Relaxed structures from a DFT study of interstitial Zn at the P core of the 30° Shockley partial in GaP (F-43m)

They can include metastable forms and reference structures, such as a clean host or a free molecule. Learned potentials proposed many of the starting structures, and made any amorphous part.

The defect in the dipole's cell (Ga288P288Zn, charge -2), relaxed in r2SCAN:
577
Lattice="20.6184 -18.908 0.9328 19.5518 18.908 -0.8187 0 0 15.4207" pbc="T T T"
P 12.016 9.038 -0.347
Ga 27.627 9.842 -0.265
P 16.533 5.889 -0.182
Ga 25.445 6.679 -0.193
P 18.742 9.032 -0.155
P 25.417 9.034 -0.192
Ga 14.259 9.819 -0.225
P 14.284 12.186 -0.197
Ga 23.291 3.533 -0.094
P 23.228 5.891 -0.144
Ga 18.763 6.671 -0.146
Ga 20.97 9.818 -0.145
P 20.973 12.177 -0.106
Ga 16.526 12.967 -0.121
Ga 23.197 12.969 -0.126
P 16.584 15.328 -0.036
P 23.221 15.325 -0.045
Ga 18.824 16.131 -0.005
Ga 25.828 -2.747 0.226
Ga 12.477 -2.798 0.254
P 30.426 -3.449 0.388
Ga 10.321 -6.038 0.46
Ga 30.409 -5.837 0.479
P 10.336 -3.731 0.492
P 8.074 -6.73 0.592
Ga 5.882 -2.766 0.738
Ga 32.694 -2.702 0.829
P 5.921 -0.405 0.958
Ga 3.772 0.409 0.973
P 39.606 -0.408 1.072
Ga 37.416 0.398 1.125
P 32.867 -0.355 1.232
P 4.06 2.766 1.179
Ga 6.346 3.509 1.268
P 6.391 5.885 1.339
Ga 33.165 3.604 1.447
P 33.203 5.952 1.483
Ga 8.646 6.648 1.498
P 10.972 2.665 1.618
P 30.953 2.888 1.612
P 13.158 5.875 1.65
Ga 28.762 6.732 1.615
P 28.749 9.073 1.638
Ga 10.895 9.854 1.555
Ga 13.198 3.502 1.718
P 26.562 5.902 1.727
Ga 15.394 6.666 1.731
P 15.384 9.032 1.715
Ga 24.303 9.815 1.745
P 17.731 2.745 1.826
P 24.409 2.747 1.838
Ga 19.949 3.529 1.841
Ga 26.617 3.542 1.777
P 19.888 5.888 1.789
Ga 22.11 6.672 1.784
P 22.082 9.029 1.778
Ga 17.62 9.816 1.77
P 17.634 12.178 1.808
P 24.297 12.167 1.782
Ga 19.866 12.968 1.83
P 9.122 -0.644 1.867
P 28.889 -0.391 1.881
Ga 24.538 0.389 1.934
P 19.907 15.328 1.914
Ga 22.134 16.133 1.903
P 15.678 -0.407 1.966
P 22.329 -0.404 1.968
Ga 11.256 0.314 1.964
Ga 17.873 0.388 1.954
P 18.003 -16.141 2.128
Ga 20.229 -15.344 2.101
P 20.238 -3.545 2.098
Ga 15.784 -2.763 2.106
Ga 22.46 -2.761 2.103
P 20.296 -12.982 2.17
Ga 15.867 -12.18 2.225
Ga 22.53 -12.198 2.185
P 15.871 -9.826 2.245
P 22.552 -9.834 2.205
Ga 18.092 -9.043 2.202
P 18.072 -6.686 2.181
P 24.781 -6.692 2.22
Ga 13.624 -5.924 2.244
Ga 20.293 -5.903 2.167
P 13.589 -3.571 2.184
P 26.975 -3.537 2.195
Ga 29.206 -2.71 2.238
Ga 30.94 0.63 2.243
Ga 24.79 -9.057 2.253
Ga 27.017 -5.9 2.288
P 29.281 -9.872 2.39
Ga 11.434 -9.098 2.36
P 11.431 -6.767 2.374
P 31.533 -6.67 2.441
Ga 9.204 -2.916 2.4
Ga 6.96 -5.95 2.541
P 6.968 -3.612 2.616
Ga 33.785 -5.914 2.653
P 33.835 -3.55 2.739
Ga 36.1 -2.779 2.834
P 2.671 -0.406 2.873
Ga 7.206 0.321 2.886
Ga 0.495 0.404 2.924
P 36.327 -0.419 3.039
Ga 34.138 0.362 3.134
P 7.498 2.686 3.195
P 34.245 2.753 3.332
Ga 32.101 6.727 3.432
Ga 9.784 3.423 3.486
P 9.776 5.825 3.453
P 29.861 6.023 3.545
P 12.016 9.039 3.508
Ga 29.888 3.701 3.551
Ga 12.011 6.655 3.552
Ga 14.257 9.823 3.631
Ga 27.636 9.837 3.586
P 14.365 2.736 3.683
P 27.73 2.759 3.698
Ga 16.589 3.528 3.733
P 16.534 5.89 3.674
P 23.232 5.891 3.71
Ga 18.763 6.671 3.709
Ga 25.449 6.684 3.66
P 18.743 9.032 3.7
P 25.42 9.038 3.661
Ga 20.971 9.819 3.71
P 14.278 12.193 3.661
P 20.977 12.178 3.746
Ga 16.52 12.969 3.739
Ga 23.201 12.972 3.723
Ga 27.805 0.376 3.825
P 21.077 2.744 3.78
Ga 23.29 3.531 3.759
P 16.571 15.331 3.831
P 23.237 15.329 3.798
P 12.356 -0.428 3.931
P 18.998 -0.401 3.894
P 25.612 -0.405 3.899
Ga 14.539 0.377 3.868
Ga 21.204 0.386 3.882
Ga 18.811 16.131 3.857
P 21.324 -16.137 4.023
Ga 23.572 -15.344 4.041
P 16.902 -3.546 4.042
Ga 19.112 -2.758 4.014
Ga 16.901 -15.348 4.073
P 16.963 -12.983 4.138
P 23.642 -12.981 4.114
Ga 19.186 -12.195 4.106
P 19.202 -9.833 4.128
Ga 21.431 -9.05 4.129
P 21.416 -6.69 4.104
Ga 16.954 -5.902 4.109
Ga 23.646 -5.91 4.131
P 23.592 -3.55 4.054
Ga 12.457 -2.784 4.1
Ga 25.82 -2.756 4.089
Ga 25.894 -12.217 4.187
P 25.92 -9.842 4.194
Ga 14.761 -9.045 4.184
P 14.741 -6.693 4.169
P 28.173 -6.671 4.241
P 30.44 -3.446 4.238
P 12.549 -9.841 4.277
Ga 28.164 -9.054 4.292
Ga 10.308 -5.975 4.298
Ga 30.414 -5.837 4.332
P 10.293 -3.649 4.317
P 8.078 -6.728 4.44
Ga 5.907 -2.765 4.58
Ga 32.729 -2.734 4.673
Ga 31.007 0.627 4.725
P 5.992 -0.408 4.771
Ga 3.824 0.397 4.786
P 39.562 -0.407 4.953
Ga 37.369 0.397 5.015
P 4.072 2.759 5.024
P 33.053 -0.413 5.08
Ga 6.358 3.497 5.108
P 6.395 5.879 5.185
Ga 33.185 3.611 5.283
P 33.211 5.957 5.339
Ga 8.648 6.647 5.346
P 30.988 2.872 5.43
Ga 10.895 9.855 5.409
P 10.979 2.681 5.478
P 13.162 5.883 5.506
Ga 28.758 6.745 5.497
P 28.747 9.085 5.505
P 9.07 -0.564 5.609
Ga 13.2 3.511 5.576
Ga 26.609 3.548 5.614
P 19.89 5.889 5.643
P 26.56 5.909 5.582
Ga 15.397 6.67 5.586
Ga 22.113 6.674 5.637
P 15.388 9.036 5.568
P 22.085 9.031 5.632
Ga 17.623 9.817 5.624
Ga 24.306 9.82 5.599
P 24.301 12.172 5.634
P 29.064 -0.341 5.728
P 17.731 2.747 5.681
P 24.403 2.749 5.693
Ga 19.951 3.53 5.697
P 17.64 12.178 5.66
Ga 19.871 12.969 5.682
Ga 22.148 16.134 5.745
P 15.668 -0.402 5.815
P 22.311 -0.406 5.829
Ga 11.164 0.324 5.832
Ga 17.869 0.389 5.804
Ga 24.51 0.389 5.81
P 19.919 15.329 5.763
P 17.992 -16.142 5.988
Ga 20.221 -15.344 5.959
P 20.293 -12.981 6.027
Ga 22.528 -12.194 6.041
P 18.071 -6.686 6.039
Ga 20.292 -5.904 6.024
P 13.576 -3.559 6.033
P 20.235 -3.546 5.956
P 26.997 -3.52 6.048
Ga 15.775 -2.759 5.96
Ga 22.455 -2.763 5.961
Ga 15.872 -12.177 6.08
P 15.873 -9.823 6.104
P 22.554 -9.83 6.06
Ga 24.793 -9.051 6.106
Ga 18.093 -9.042 6.06
P 24.789 -6.684 6.073
Ga 13.618 -5.912 6.098
Ga 27.027 -5.888 6.141
Ga 29.234 -2.678 6.087
P 29.282 -9.873 6.243
Ga 11.426 -9.071 6.215
P 11.416 -6.732 6.217
Ga 9.171 -2.774 6.23
P 31.531 -6.669 6.298
Ga 6.966 -5.941 6.387
Ga 33.781 -5.911 6.518
P 6.977 -3.604 6.465
P 33.824 -3.547 6.618
Ga 36.085 -2.767 6.702
P 2.709 -0.404 6.699
Ga 7.261 0.345 6.713
Ga 0.528 0.403 6.762
P 36.259 -0.403 6.938
Ga 34.053 0.421 7.055
P 7.494 2.709 7.054
P 34.234 2.785 7.199
Ga 9.779 3.442 7.331
P 9.777 5.839 7.309
Ga 32.094 6.729 7.287
Ga 29.894 3.598 7.387
P 29.877 5.955 7.392
Ga 12.014 6.662 7.407
P 12.019 9.044 7.363
Ga 27.631 9.855 7.442
P 14.368 2.742 7.538
P 27.711 2.776 7.544
P 16.536 5.894 7.529
Ga 25.447 6.685 7.517
P 25.42 9.041 7.516
Ga 14.262 9.823 7.485
P 14.287 12.189 7.514
Ga 27.88 0.423 7.619
P 21.079 2.745 7.636
Ga 16.592 3.531 7.589
Ga 23.292 3.536 7.616
P 23.23 5.894 7.566
Ga 18.766 6.674 7.564
P 18.745 9.035 7.555
Ga 20.973 9.821 7.564
P 20.979 12.181 7.601
Ga 16.529 12.969 7.59
Ga 23.204 12.973 7.575
P 18.995 -0.401 7.745
P 25.668 -0.392 7.726
Ga 14.54 0.384 7.725
Ga 21.197 0.386 7.74
P 16.589 15.33 7.677
P 23.235 15.331 7.653
Ga 18.831 16.131 7.708
P 12.355 -0.423 7.764
P 21.332 -16.138 7.871
Ga 16.902 -15.344 7.935
Ga 23.579 -15.346 7.883
P 16.893 -3.545 7.897
P 23.6 -3.544 7.907
Ga 19.106 -2.758 7.87
Ga 25.829 -2.747 7.936
P 16.964 -12.981 7.995
P 23.645 -12.982 7.965
Ga 19.188 -12.194 7.964
Ga 25.895 -12.214 8.03
P 19.206 -9.832 7.984
P 25.92 -9.841 8.045
Ga 14.754 -9.042 8.039
Ga 21.434 -9.048 7.984
P 14.731 -6.688 8.025
P 21.42 -6.687 7.959
Ga 16.947 -5.901 7.964
Ga 23.651 -5.905 7.984
Ga 12.457 -2.773 7.961
P 12.535 -9.827 8.133
Ga 28.164 -9.054 8.144
P 28.171 -6.672 8.096
Ga 10.298 -5.945 8.148
P 10.278 -3.612 8.133
P 30.426 -3.45 8.098
Ga 30.41 -5.838 8.189
P 8.074 -6.714 8.294
Ga 5.905 -2.778 8.421
Ga 32.693 -2.702 8.54
P 5.992 -0.408 8.569
Ga 3.822 0.406 8.629
P 39.616 -0.409 8.799
Ga 37.424 0.396 8.846
P 32.865 -0.356 8.946
P 4.071 2.767 8.876
Ga 6.347 3.533 8.947
P 6.391 5.903 9.038
Ga 33.166 3.605 9.158
P 33.205 5.953 9.193
Ga 8.649 6.655 9.202
P 10.98 2.698 9.33
P 30.953 2.889 9.323
Ga 28.764 6.744 9.325
P 28.748 9.089 9.349
Ga 10.897 9.857 9.265
Ga 13.209 3.521 9.433
P 13.164 5.89 9.362
P 26.565 5.91 9.437
Ga 15.401 6.675 9.443
P 15.389 9.04 9.425
P 17.734 2.749 9.536
P 24.411 2.751 9.547
Ga 26.618 3.547 9.487
P 19.891 5.892 9.499
Ga 22.113 6.676 9.494
P 22.085 9.033 9.488
Ga 17.625 9.822 9.481
Ga 24.306 9.82 9.454
P 17.642 12.185 9.518
P 24.298 12.173 9.49
Ga 19.876 12.974 9.54
P 28.888 -0.391 9.592
Ga 24.539 0.391 9.643
Ga 19.952 3.532 9.551
P 19.927 15.335 9.624
Ga 22.161 16.138 9.607
P 15.683 -0.399 9.662
P 22.331 -0.402 9.675
Ga 11.265 0.361 9.683
Ga 17.879 0.391 9.655
P 18.007 -16.142 9.84
Ga 20.233 -15.346 9.811
P 20.239 -3.544 9.807
Ga 15.769 -2.755 9.817
Ga 22.461 -2.76 9.813
P 9.115 -0.561 9.751
P 20.299 -12.983 9.882
Ga 15.868 -12.179 9.936
Ga 22.532 -12.199 9.895
P 22.554 -9.835 9.916
Ga 18.093 -9.043 9.913
P 18.073 -6.685 9.89
P 24.782 -6.691 9.929
Ga 20.294 -5.902 9.877
P 13.563 -3.548 9.898
P 26.976 -3.537 9.905
Ga 29.206 -2.71 9.948
P 15.873 -9.825 9.955
Ga 24.791 -9.056 9.96
Ga 13.612 -5.9 9.956
Ga 27.018 -5.9 9.997
Ga 30.938 0.631 9.954
P 29.283 -9.867 10.099
Ga 11.417 -9.037 10.073
P 11.395 -6.683 10.087
Ga 9.171 -2.87 10.079
P 31.535 -6.668 10.152
Ga 6.961 -5.951 10.245
P 6.963 -3.611 10.318
Ga 33.787 -5.912 10.364
P 33.838 -3.549 10.45
Ga 36.104 -2.779 10.546
Ga 7.113 0.42 10.492
P 2.757 -0.4 10.576
Ga 0.552 0.398 10.634
P 36.328 -0.42 10.754
Ga 34.139 0.361 10.846
P 7.478 2.74 10.894
P 34.248 2.751 11.041
Ga 32.098 6.737 11.134
Ga 9.783 3.442 11.194
P 9.774 5.838 11.164
P 12.018 9.043 11.219
Ga 29.888 3.704 11.26
P 29.861 6.027 11.253
Ga 12.014 6.659 11.265
Ga 14.26 9.826 11.342
Ga 27.64 9.85 11.299
P 14.374 2.748 11.395
P 27.73 2.761 11.408
Ga 16.596 3.537 11.445
P 16.538 5.897 11.385
P 23.235 5.895 11.42
Ga 18.768 6.677 11.42
Ga 25.451 6.691 11.371
P 18.747 9.038 11.41
P 25.423 9.047 11.372
Ga 20.975 9.824 11.42
P 14.281 12.195 11.371
Ga 16.525 12.971 11.449
Ga 23.211 12.976 11.437
Ga 27.804 0.377 11.534
P 21.079 2.746 11.49
Ga 23.292 3.535 11.469
P 20.984 12.185 11.458
P 16.579 15.333 11.54
P 23.251 15.338 11.515
P 19.004 -0.398 11.597
P 25.61 -0.404 11.609
Ga 14.579 0.394 11.576
Ga 21.209 0.387 11.589
Ga 18.822 16.132 11.565
P 21.336 -16.14 11.73
Ga 23.582 -15.35 11.743
P 16.901 -3.545 11.745
Ga 19.112 -2.756 11.721
P 12.4 -0.38 11.654
Ga 16.904 -15.349 11.783
P 16.966 -12.984 11.847
P 23.647 -12.984 11.823
Ga 19.189 -12.196 11.816
P 19.205 -9.834 11.837
Ga 21.433 -9.05 11.839
P 21.417 -6.69 11.814
Ga 16.953 -5.901 11.815
Ga 23.648 -5.91 11.841
P 23.593 -3.55 11.764
Ga 25.82 -2.755 11.799
Ga 12.455 -2.733 11.825
Ga 25.893 -12.207 11.89
P 25.92 -9.836 11.902
Ga 14.76 -9.041 11.889
P 14.738 -6.689 11.87
P 30.44 -3.446 11.949
P 12.544 -9.827 11.97
Ga 28.165 -9.052 12.002
P 28.174 -6.67 11.951
Ga 10.284 -5.899 12.044
Ga 30.414 -5.836 12.043
P 10.242 -3.527 12.086
Zn 9.35 -0.556 12.085
P 8.074 -6.709 12.157
Ga 5.929 -2.781 12.295
Ga 32.729 -2.734 12.382
Ga 31.004 0.628 12.434
P 6.115 -0.412 12.48
Ga 3.897 0.397 12.517
P 39.587 -0.406 12.653
Ga 37.385 0.397 12.719
P 4.079 2.764 12.736
P 33.049 -0.413 12.79
Ga 6.342 3.535 12.817
P 6.393 5.903 12.895
Ga 33.185 3.611 12.987
P 33.211 5.957 13.038
P 30.988 2.873 13.138
Ga 8.65 6.653 13.062
Ga 10.896 9.857 13.121
P 10.96 2.679 13.191
P 13.158 5.875 13.218
Ga 28.758 6.745 13.206
P 28.747 9.086 13.215
Ga 13.196 3.498 13.291
Ga 26.609 3.548 13.323
P 26.56 5.909 13.292
Ga 15.394 6.668 13.297
Ga 22.114 6.675 13.348
P 15.386 9.034 13.279
P 22.085 9.033 13.344
Ga 17.623 9.817 13.335
Ga 24.306 9.819 13.312
P 29.063 -0.341 13.438
P 17.736 2.748 13.391
P 24.403 2.749 13.403
Ga 19.954 3.531 13.407
P 19.892 5.891 13.354
P 17.641 12.179 13.371
P 24.299 12.173 13.352
Ga 19.873 12.97 13.394
P 15.695 -0.403 13.52
P 22.31 -0.406 13.54
Ga 17.888 0.39 13.513
Ga 24.508 0.389 13.52
P 19.923 15.331 13.474
Ga 22.154 16.136 13.464
Ga 11.08 0.324 13.588
P 17.999 -16.142 13.697
Ga 20.229 -15.346 13.668
P 20.297 -12.983 13.737
P 18.071 -6.685 13.745
Ga 20.292 -5.903 13.733
P 13.581 -3.562 13.735
P 20.236 -3.545 13.663
Ga 15.781 -2.76 13.665
Ga 22.456 -2.762 13.67
Ga 15.872 -12.177 13.786
Ga 22.531 -12.196 13.75
P 15.874 -9.823 13.808
P 22.555 -9.832 13.771
Ga 24.794 -9.052 13.819
Ga 18.094 -9.042 13.767
P 24.789 -6.685 13.785
Ga 13.623 -5.914 13.804
P 26.997 -3.52 13.758
Ga 29.234 -2.678 13.797
Ga 11.427 -9.075 13.912
P 11.42 -6.735 13.916
Ga 27.027 -5.888 13.852
P 29.283 -9.869 13.955
P 31.532 -6.668 14.009
Ga 6.965 -5.948 14.111
Ga 9.161 -2.809 14.14
Ga 33.782 -5.911 14.228
P 6.961 -3.606 14.205
P 33.825 -3.546 14.327
Ga 36.086 -2.767 14.409
P 2.739 -0.402 14.412
Ga 0.547 0.401 14.464
Ga 7.1 0.377 14.519
P 36.259 -0.402 14.637
Ga 34.053 0.423 14.76
P 7.458 2.726 14.755
P 34.233 2.788 14.905
P 9.178 -0.562 14.976
P 9.769 5.829 15.023
Ga 32.097 6.717 14.987
Ga 9.765 3.429 15.05
Ga 29.893 3.595 15.096
P 29.877 5.95 15.099
Ga 12.009 6.653 15.118
P 14.368 2.727 15.249
Ga 27.878 0.421 15.33
P 21.078 2.744 15.347
P 27.71 2.774 15.253
Ga 16.589 3.527 15.298
P 25.666 -0.393 15.437
Ga 14.57 0.367 15.43
P 12.396 -0.446 15.461
P 18.995 -0.401 15.463
Ga 21.197 0.385 15.454
P 21.335 -16.139 15.583
Ga 16.902 -15.343 15.643
Ga 23.581 -15.347 15.603
P 16.899 -3.548 15.603
P 23.599 -3.544 15.617
Ga 19.11 -2.759 15.578
P 16.963 -12.98 15.703
P 23.646 -12.983 15.677
Ga 19.187 -12.194 15.672
P 19.205 -9.832 15.693
Ga 14.756 -9.05 15.745
Ga 21.433 -9.048 15.694
P 14.737 -6.696 15.728
P 21.419 -6.687 15.668
Ga 16.951 -5.904 15.672
Ga 23.65 -5.906 15.695
Ga 25.896 -12.217 15.752
P 12.541 -9.845 15.827
P 25.92 -9.843 15.76
P 28.17 -6.673 15.807
Ga 28.163 -9.054 15.858
